First-principles data

DFT (PBEsol) gives FeMn in R-3m (remark: not the ground state; doubtful) a calculated E_gap of 0.0 eV.